First-principles data

Crystal & Space group & Method & Result \\
\hline
AuCrF₆ & #148 & r2SCAN+U & root-mean-square displacement of Au along one axis at 298 K 0.079 Å; root-mean-square displacement of Cr along one axis at 298 K 0.078 Å; root-mean-square displacement of F along one axis at 298 K 0.111 Å \\
MgCdSeS & #156 & r2SCAN+rVV10 & root-mean-square displacement of Mg along one axis at 298 K 0.123 Å; root-mean-square displacement of Cd along one axis at 298 K 0.141 Å; root-mean-square displacement of Se along one axis at 298 K 0.126 Å; root-mean-square displacement of S along one axis at 298 K 0.114 Å \\
NaBeAs & P63/mmc & r2SCAN & root-mean-square displacement of Na along one axis at 298 K 0.131 Å; root-mean-square displacement of Be along one axis at 298 K 0.098 Å; root-mean-square displacement of As along one axis at 298 K 0.093 Å \\
TiMnCoGe & F-43m & r2SCAN & root-mean-square displacement of Ti along one axis at 298 K 0.056 Å; root-mean-square displacement of Mn along one axis at 298 K 0.054 Å; root-mean-square displacement of Co along one axis at 298 K 0.058 Å; root-mean-square displacement of Ge along one axis at 298 K 0.058 Å \\
Cu₃TaTeSe₃ & #160 & r2SCAN & root-mean-square displacement of Cu along one axis at 298 K 0.120 Å; root-mean-square displacement of Ta along one axis at 298 K 0.082 Å; root-mean-square displacement of Te along one axis at 298 K 0.101 Å; root-mean-square displacement of Se along one axis at 298 K 0.102 Å \\
paraelectric Sn₂P₂S₆ & - & r2SCAN & root-mean-square displacement of Sn along one axis at 298 K 0.178 Å; root-mean-square displacement of P along one axis at 298 K 0.122 Å; root-mean-square displacement of S along one axis at 298 K 0.143 Å \\
Sr₂CaBiN & #123 & r2SCAN+rVV10 & root-mean-square displacement of Sr along one axis at 298 K 0.100 Å; root-mean-square displacement of Ca along one axis at 298 K 0.116 Å; root-mean-square displacement of Bi along one axis at 298 K 0.097 Å; root-mean-square displacement of N along one axis at 298 K 0.086 Å \\
AgMn2GeTe4 & I-42m & r2SCAN+rVV10 & root-mean-square displacement of Ag along one axis at 298 K 0.189 Å; root-mean-square displacement of Mn along one axis at 298 K 0.155 Å; root-mean-square displacement of Ge along one axis at 298 K 0.135 Å; root-mean-square displacement of Te along one axis at 298 K 0.148 Å \\
L12 LaPd₃ & #221 & r2SCAN & root-mean-square displacement of La along one axis at 298 K 0.081 Å; root-mean-square displacement of Pd along one axis at 298 K 0.093 Å \\
TiFeRhGa & #216 & r2SCAN & root-mean-square displacement of Ti along one axis at 298 K 0.059 Å; root-mean-square displacement of Fe along one axis at 298 K 0.060 Å; root-mean-square displacement of Rh along one axis at 298 K 0.056 Å; root-mean-square displacement of Ga along one axis at 298 K 0.063 Å \\
K₂MoS₄ & #62 & r2SCAN+rVV10 & root-mean-square displacement of K along one axis at 298 K 0.175 Å; root-mean-square displacement of Mo along one axis at 298 K 0.123 Å; root-mean-square displacement of S along one axis at 298 K 0.173 Å \\
pseudocubic Si3P4 & P-43m & r2SCAN & root-mean-square displacement of Si along one axis at 298 K 0.077 Å; root-mean-square displacement of P along one axis at 298 K 0.080 Å \\
BaY₂Ge₃O₁₀ & #11 & r2SCAN & root-mean-square displacement of Ba along one axis at 298 K 0.094 Å; root-mean-square displacement of Y along one axis at 298 K 0.077 Å; root-mean-square displacement of Ge along one axis at 298 K 0.075 Å; root-mean-square displacement of O along one axis at 298 K 0.102 Å \\
Cu2GaCrO4 & P-3m1 & r2SCAN+U & root-mean-square displacement of Cu along one axis at 298 K 0.098 Å; root-mean-square displacement of Ga along one axis at 298 K 0.063 Å; root-mean-square displacement of Cr along one axis at 298 K 0.059 Å; root-mean-square displacement of O along one axis at 298 K 0.068 Å \\
half-Heusler TiRhBi & - & r2SCAN & root-mean-square displacement of Ti along one axis at 298 K 0.077 Å; root-mean-square displacement of Rh along one axis at 298 K 0.076 Å; root-mean-square displacement of Bi along one axis at 298 K 0.075 Å \\
Lu₃AlO₆ & #148 & r2SCAN & root-mean-square displacement of Lu along one axis at 298 K 0.059 Å; root-mean-square displacement of Al along one axis at 298 K 0.062 Å; root-mean-square displacement of O along one axis at 298 K 0.070 Å \\
CoMnCrO₄ & #91 & r2SCAN+U & root-mean-square displacement of Co along one axis at 298 K 0.069 Å; root-mean-square displacement of Mn along one axis at 298 K 0.062 Å; root-mean-square displacement of Cr along one axis at 298 K 0.058 Å; root-mean-square displacement of O along one axis at 298 K 0.071 Å \\
Cs₂AgI₃ & #62 & r2SCAN+rVV10 & root-mean-square displacement of Cs along one axis at 298 K 0.188 Å; root-mean-square displacement of Ag along one axis at 298 K 0.205 Å; root-mean-square displacement of I along one axis at 298 K 0.182 Å \\
LuBiO3 & R3c & r2SCAN & root-mean-square displacement of Lu along one axis at 298 K 0.076 Å; root-mean-square displacement of Bi along one axis at 298 K 0.089 Å; root-mean-square displacement of O along one axis at 298 K 0.098 Å \\
Sr2ErRuO6 & P21/c & r2SCAN & root-mean-square displacement of Sr along one axis at 298 K 0.087 Å; root-mean-square displacement of Er along one axis at 298 K 0.060 Å; root-mean-square displacement of Ru along one axis at 298 K 0.053 Å; root-mean-square displacement of O along one axis at 298 K 0.089 Å \\
K₃Y(BO₃)₂ & #58 & r2SCAN & root-mean-square displacement of K along one axis at 298 K 0.155 Å; root-mean-square displacement of Y along one axis at 298 K 0.086 Å; root-mean-square displacement of B along one axis at 298 K 0.090 Å; root-mean-square displacement of O along one axis at 298 K 0.122 Å \\
L10 FePt & - & r2SCAN & root-mean-square displacement of Fe along one axis at 298 K 0.079 Å; root-mean-square displacement of Pt along one axis at 298 K 0.067 Å \\
CaBi2 & Cmcm & r2SCAN+rVV10 & root-mean-square displacement of Ca along one axis at 298 K 0.124 Å; root-mean-square displacement of Bi along one axis at 298 K 0.118 Å \\
CsAuS & #63 & r2SCAN+rVV10 & root-mean-square displacement of Cs along one axis at 298 K 0.175 Å; root-mean-square displacement of Au along one axis at 298 K 0.160 Å; root-mean-square displacement of S along one axis at 298 K 0.177 Å \\